Simulation summary

compound, symmetry, system, functional, theoretical minimum direct band gap [eV]
Y2ScIn3Se6, C2/m, "(010) surface, 12.0 Å film", HISS, 1.842
SnGe4Se2Te3, "R3m, no. 160", -, r2SCAN meta-GGA, 0.490
Pb4S2SeTe (100), "C2/m, no. 12", film 7.0 angstroms in thickness, r2SCAN meta-GGA, 0.718
WTe2 (tungsten(IV) telluride), "P-6m2, no. 187", -, rev-vdW-DF2, 0.954